[r2SCAN] Sr₂IrRuFe₂Si₄ (C222, orthorhombic) (remark: without LO-TO splitting): highest Γ-point phonon frequency = 422 1/cm